formula, space group, system, theory, result
FeVSbO6, P42nm, -, the RPA on the spins' coupling (on r²SCAN+U's orbitals), RPA ferromagnetic stabilization energy -23 meV per magnetic atom
Mg₂ZnN₂ (magnesium zinc nitride), I4/mmm, -, DFT-HSE06, calculated minimum direct band gap 1.43 eV
PdAs₂ (palladium diarsenide), C2/c, (100) facet, DFT-r2SCAN, work function Φ 5.0 eV
intermetallic Sc₂Tc₃Fe, P6₃/mmc, -, DFT-r2SCAN, energy lowering from the most stable collinear to a spiral spin structure 0.0 meV per magnetic atom; spin-spiral twist rate q 0 ° per nm; canting angle from collinear alignment of the spin spiral's closest spins that rotate relative to each other 0.00 deg
γ-FeO(OH), Cmc21, -, r²SCAN+U+rVV10, magnetic moment per atom 0.0 μB/atom
SrRuO₄ (strontium ruthenium oxide), I4₁/a, "bands: r2scan, kelvin: 600", r²SCAN+DMFT on the frontier bands at 600 K, z component of the instantaneous local moment in frontier-band DMFT 1.99 μ_B
Bi2Au4O5, Pnna, -, DFT-r2SCAN, calculated bandgap energy 1.3 eV
intermetallic Fe₃Ni₁₃, P4/mmm, -, DFT-r2SCAN, modulus of elasticity in shear 104 GPa; Young's modulus 269 GPa